Calculated properties

| formula | symmetry | theory | remark | ω_max(Γ) [cm⁻¹] |
|---|---|---|---|---|
| C1 Cs1 O3 | R-3c, No. 167 | SevenNet-l3i5 (machine-learned potential) | without LO-TO splitting | 1412 |